Ga(Cd) in trigonal C6Cd2N6Ru (P-31m) (1/6 substitution) was studied in GGA-PBEsol, where its total spin moment m_s of the cell equals 1 μ_B and its highest spin moment of any atom equals 0.180 μ_B. Within DFT-LDA, Ge(P) (next to 4 Ga) in orthorhombic Ga2InP2Sb (Imm2) (1/10 substitution) (remark: doubtful: it includes the strain energy of another functional's geometry) is found to have a substitutional energy of 0.7 eV. Within r²SCAN+rVV10, monoclinic Ge2SbTe3 (P21/m) is found to have an average distance from Te to its 2 nearest neighbors of 2.753 Å. A sheet of PtSn2V2Se10 (Cm) (2 layers) was studied in rVV10 (remark: not the ground state; doubtful), where its WF equals 5.6 eV. Within r²SCAN+SOC, cubic ZrRuRhGa intermetallic (F-43m) (remark: doubtful: it includes the strain energy of another functional's geometry) is found to have an E_form of -0.8 eV atom⁻¹. Kr(i)^{0} in monoclinic Sr2Ga2Ge (strontium gallium germanide) (C2/m) (cell size N_atoms = 30) was studied in r²SCAN, where its density of states within about 0.4 eV of the Fermi energy equals 0.353 states/eV per atom. Within GGA-PBEsol, the (010) face of monoclinic Hf2RuSi2 (hafnium ruthenium silicide) (C2/m) (4.0 Å slab) is found to have a surface energy γ of 2.5 J/m2. monoclinic PtNiCu2Al6 intermetallic (Cm) was studied in DFT-LDA, where its calculated E_gap equals 0.0 eV. Within r²SCAN, the (110) face of tetragonal Ba2SrGa intermetallic (P4/mmm) (5.8 Å slab) is found to have a WF of 2.5 eV. Al(Ge) in a sheet of GeSnTe3 (1/6 substitution) was studied in HSE, where its substitutional energy equals -0.6 eV. monoclinic Sc2PdZn5 intermetallic (P21/m) was studied in HSE, where its density of states within about 0.4 eV of the Fermi energy equals 0.362 states/eV per atom. monoclinic I2PSbZn2 (Pm) was studied in MACE-MPA-0+D3(BJ) (machine-learned potential), where its average volume per atom equals 30 A^3/atom. Co(Zn) in orthorhombic ZrZnInAl intermetallic (Pmmm) (1/8 substitution) was studied in r²SCAN, where its density of states within about 0.4 eV of the Fermi energy equals 0.284 states/eV per atom, its near-E_F spin polarization equals -6.39 %, its total spin moment m_s of the cell equals 1.766 μ_B and its highest spin moment of any atom equals 1.823 μ_B. Sn(Ti) (site 1 of 2) in tetragonal ZrTi2NbN4 (zirconium titanium niobium nitride) (P4mm) (1/8 substitution) was studied in GGA-PBEsol, where its density of states within about 0.4 eV of the Fermi energy equals 0.417 states/eV per atom. Within HSE, the (110) surface of WSb2S (C2/m) (6.3 Å film) (remark: doubtful: it includes the strain energy of another functional's geometry) is found to have a surface energy γ of 0.9 J/m2. Within r²SCAN+SOC, Pt(Ir)^{0} in tetragonal Ir2RhPt intermetallic (P4/mmm) (supercell size: 32 atoms, reference: pure elements) (remark: doubtful: it includes the strain energy of another functional's geometry) is found to have a formation energy E_f of -0.1 eV. Within GGA-PBEsol, In(i)^{0} in trigonal In2Te (indium telluride) (P-3m1) (cell size N_atoms = 54) (remark: doubtful) is found to have a density of states within about 0.4 eV of the Fermi energy of 0.371 states/eV per atom. The (10-10) face of hexagonal NiIn6Bi2 intermetallic (P-62m) (13.8 Å slab) was studied in HISS (remark: doubtful: it includes the strain energy of another functional's geometry), where its surface energy γ equals 0.3 J/m2. Within GGA-PBEsol, the (100) face of orthorhombic AsBa2GaP (Pmmn) (6.4 Å slab) is found to have a WF of 3.2 eV. The (110) face of tetragonal MoIr intermetallic (P4/mmm) (3.9 Å slab) was studied in r²SCAN (remark: doubtful), where its density of states within about 0.2 eV of the Fermi energy equals 0.960 states/eV per atom. Within r²SCAN, Ag(Ti) in monoclinic ordered Hf0.6Ti0.4C (C2/m) (1/6 substitution) is found to have a substitutional energy of 7.1 eV. Within DFT-LDA, V(Fr)^{0} in cubic Fr2AgInCl6 (francium silver indium chloride) (Fm-3m) (cell size N_atoms = 40) (remark: doubtful) is found to have a total spin moment m_s of the cell of 0.997 μ_B. The (11-20) face of trigonal MgAuP (magnesium gold phosphide) (P3m1) (8.2 Å slab) was studied in r²SCAN, where its IP equals 4.4 eV. The (001) face of orthorhombic LaRhSn2 intermetallic (Cmcm) (4.6 Å slab) was studied in HSE, where its calculated E_gap equals 0.0 eV.